First-principles data

DFT-LDA run on C54 titanium digermanide(010) surface (space group Fddd), 6.4 Å film finished: work function = 4.82 eV